DFT results

1. trigonal Sr₃HfTi₂O₉ (P3̄m1): r²SCAN + spin-orbit coupling valence-band spin splitting Δ_v 0.00 meV, valence-band spin-splitting coefficient α 0.00 eV Å, conduction-band spin-orbit splitting Δ_SO 0.057 eV, conduction band spin-splitting energy 0.00 meV, conduction-band spin-splitting coefficient α 0.00 eV Å